{"compound": "KMnF3", "space_group": "Pnma", "system": "Cd substituting for Mn, 1 in 8", "method": "PBEsol+U", "remark": "not the ground state", "net μ_spin per cell [μ_B]": 35, "highest spin magnetic moment among all atomic sites [μ_B]": 4.678}
{"compound": "Sc5Co intermetallic", "space_group": "C2/m, No. 12", "system": "(100)-oriented surface, 5.1 Å thick film", "method": "r2SCAN meta-GGA", "surface energy σ [J/m2]": 1.18}
{"compound": "Rb2AsOF5", "space_group": "I4mm, No. 107", "system": "(100)-oriented surface, 5.9 Å thick film", "method": "HSE06 hybrid DFT", "electron affinity [eV]": 1.70}
{"compound": "MgRhPdGa intermetallic", "space_group": "F-43m, No. 216", "system": "neutral Mg monovacancy, 32 atoms/cell", "method": "r2SCAN meta-GGA", "mean density of states in a window of roughly ±0.4 eV centred on E_F [states/eV per atom]": 0.292}
{"compound": "calcium aluminum telluride (CaAl2Te4)", "space_group": "P4/nbm, No. 125", "system": "(100)-oriented surface, 4.0 Å thick film", "method": "HSE06 hybrid DFT", "average nearest-neighbour interatomic distance [Å]": 2.725, "slab thickness between the outermost nuclei [Å]": 2.650, "minimum interatomic distance [Å]": 2.628}
{"compound": "indium gallium aluminum antimonide (InGaAl3Sb5)", "space_group": "R3m, No. 160", "system": "(11-20)-oriented surface, 6.6 Å thick film", "method": "r²SCAN+SOC", "remark": "doubtful: it includes the strain energy of another functional's geometry", "surface energy σ [J/m2]": 0.59}
{"compound": "Cs2SbOF5", "space_group": "I4mm", "system": "(100) surface, 12.6 Å film", "method": "HISS", "electron affinity [eV]": 1.86}
{"compound": "Hf6VCN6", "space_group": "I4/mmm, No. 139", "system": "substitutional W on the Hf site (site 3 of 3), doped with 8.33% tungsten", "method": "MS-B86bl", "mean density of states in a window of roughly ±0.4 eV centred on E_F [states/eV per atom]": 0.385}